Crystal & Theory & Remark & Highest optical phonon frequency at Γ [cm⁻¹] \\
\hline
cubic CaF$_{3}$Rb & r2SCAN meta-GGA & without LO-TO splitting & 417 \\